- ZrGe4O10 [P-1, triclinic]: Meep, on r2SCAN with the gap of HSE06 flat-lens zone efficiency at λ = 633 nm 25.3 %
- BiLaSrBaO6 [P-1, triclinic]: Meep, on r2SCAN with the gap of HSE06 flat-lens zone efficiency at λ = 633 nm 28.8 %
- ZrBiO4 [P-1, triclinic]: Meep, on r2SCAN+rVV10 with the gap of HSE06 flat-lens zone efficiency at λ = 633 nm 53.7 %
- GeSe2 [Fdd2, orthorhombic], gap: HSE06, wavelength: 633, pitch: 285, height: 316: an index that was given by hand (remark: with an index that was given by hand) flat-lens zone efficiency at λ = 633 nm 80 %, film RI at 633 nm 3.00, film k at 633 nm 0.00